Simulation summary

- reaction TeCl(SH)(g) + e⁻ → TeCl(g) + SH⁻(g): ωB97M-V//ωB97X-D3(BJ) (remark: not checked against measurements) thermochemical reaction threshold ΔE(0 K) -0.08 eV
- dissociative attachment process e + Ta(SiH3)Cl4 → Cl⁻ + Ta(SiH3)Cl3 in the gas phase: ωB97M-V//ωB97X-D3(BJ) (remark: not checked against measurements) thermochemical reaction threshold ΔE(0 K) 0.21 eV
- gas-phase dissociative ionization e⁻ + NEtMe → CH3NCHCH3 + H⁺ + 2 e⁻, parent molecule: ethylmethylaminyl radical: PBE0-D3(BJ)//ωB97X-D3(BJ) (remark: not checked against measurements) thermochemical reaction threshold ΔE(0 K) 14.98 eV
- gas-phase dissociative electron attachment e⁻ + GeMeCl2 → GeCl2 + CH3⁻: CCSD(T)//ωB97X-D3(BJ) (remark: not checked against measurements) thermochemical reaction threshold ΔE(0 K) 1.20 eV
- dissociative attachment process e + WSCl → S⁻ + WCl in the gas phase: PBE0-D3(BJ)//ωB97X-D3(BJ) (remark: not checked against measurements) thermochemical reaction threshold ΔE(0 K) 3.40 eV
- the gas-phase dissociative electron attachment e⁻ + RuO2Cl2 → RuO2Cl + Cl⁻: CCSD(T)//ωB97X-D3(BJ) (remark: not checked against measurements; some of this molecule's thresholds have a large triples correction) thermochemical reaction threshold ΔE(0 K) -1.22 eV
- the gas-phase dissociative ionization e⁻ + Sn(OtBu)4 → Sn(OtBu)3 + OtBu⁺ (rearranged) + 2 e⁻: r2SCAN-D4//ωB97X-D3(BJ) (remark: not checked against measurements) thermochemical reaction threshold ΔE(0 K) 8.98 eV
- gas-phase reaction e + MoO2(OH) → MoO(OH) + O⁺ + 2e: r2SCAN-D4//ωB97X-D3(BJ) (remark: not checked against measurements) thermochemical reaction threshold ΔE(0 K) 20.22 eV
- gas-phase reaction e + TiCl3 → TiCl2 + Cl⁺ + 2e: ωB97M-V//ωB97X-D3(BJ) (remark: not checked against measurements) thermochemical reaction threshold ΔE(0 K) 17.37 eV
- process CrH(g) + e⁻ → Cr⁺(g) + H(g) + 2e⁻: r2SCAN-D4//ωB97X-D3(BJ) (remark: not checked against measurements) thermochemical reaction threshold ΔE(0 K) 9.52 eV
- the gas-phase dissociative electron attachment e⁻ + SnMe(SiH3) → Sn(SiH3)⁻ + CH3: CCSD(T)//ωB97X-D3(BJ) (remark: not checked against measurements) thermochemical reaction threshold ΔE(0 K) 0.70 eV
- dissociative attachment process e + CoHF2 → F⁻ + CoHF in the gas phase: B2GP-PLYP-D3(BJ)//ωB97X-D3(BJ) (remark: not checked against measurements; spin-contaminated) thermochemical reaction threshold ΔE(0 K) -0.03 eV
- F-loss channel forming SiClBr2⁻ in DEA to gaseous SiFClBr2: CCSD(T)//ωB97X-D3(BJ) (remark: not checked against measurements) thermochemical reaction threshold ΔE(0 K) 3.46 eV
- the gas-phase dissociative electron attachment e⁻ + AlH2(NH2) → AlH(NH2) + H⁻: ωB97M-V//ωB97X-D3(BJ) (remark: not checked against measurements) thermochemical reaction threshold ΔE(0 K) 2.96 eV
- gas-phase dipolar dissociation e⁻ + AlCl3(AsH3) → AlCl3⁻ + AsH3⁺ + e⁻: ωB97M-V//ωB97X-D3(BJ) (remark: not checked against measurements) thermochemical reaction threshold ΔE(0 K) 9.07 eV
- the gas-phase dissociative electron attachment e⁻ + ScI2(OH) → ScI2⁻ + OH: r2SCAN-D4//ωB97X-D3(BJ) (remark: not checked against measurements) thermochemical reaction threshold ΔE(0 K) 3.80 eV
- the gas-phase dissociative electron attachment e⁻ + InMe3(NHMe2) → InMe2(NHMe2)⁻ (as loosely held pieces) + CH3: ωB97M-V//ωB97X-D3(BJ) (remark: not checked against measurements) thermochemical reaction threshold ΔE(0 K) 2.05 eV
- the gas-phase dissociative electron attachment e⁻ + TaClBr4 → TaBr4⁻ + Cl: PBE0-D3(BJ)//ωB97X-D3(BJ) (remark: not checked against measurements) thermochemical reaction threshold ΔE(0 K) 1.49 eV
- gas-phase reaction e + CFCl2I → CCl2I + F⁺ + 2e: PBE0-D3(BJ)//ωB97X-D3(BJ) thermochemical reaction threshold ΔE(0 K) 21.67 eV
- the gas-phase dissociative ionization e⁻ + Rh(PF3)2 → Rh(PF3) + PF3⁺ + 2 e⁻: B2GP-PLYP-D3(BJ)//ωB97X-D3(BJ) (remark: not checked against measurements) thermochemical reaction threshold ΔE(0 K) 12.87 eV
- gas-phase reaction e + OCH2CF3 → CF3CH2 + O⁺ + 2e, parent molecule: 2,2,2-trifluoroethoxyl radical: PBE0-D3(BJ)//ωB97X-D3(BJ) (remark: not checked against measurements) thermochemical reaction threshold ΔE(0 K) 17.74 eV
- F-loss channel forming Zn(OH)⁻ in DEA to gaseous ZnF(OH): r2SCAN-D4//ωB97X-D3(BJ) (remark: not checked against measurements) thermochemical reaction threshold ΔE(0 K) 3.74 eV
- gas-phase dissociative ionization e⁻ + GeCl3(dmae) → GeCl2(dmae) + Cl⁺ + 2 e⁻, dmae: 2-dimethylaminoethoxo: ωB97M-V//ωB97X-D3(BJ) (remark: not checked against measurements) thermochemical reaction threshold ΔE(0 K) 16.56 eV
- the gas-phase dissociative ionization e⁻ + CH2NMe2 → MeN=CH2 + CH3⁺ + 2 e⁻, parent molecule: dimethylaminomethyl radical: B2GP-PLYP-D3(BJ)//ωB97X-D3(BJ) (remark: not checked against measurements) thermochemical reaction threshold ΔE(0 K) 10.58 eV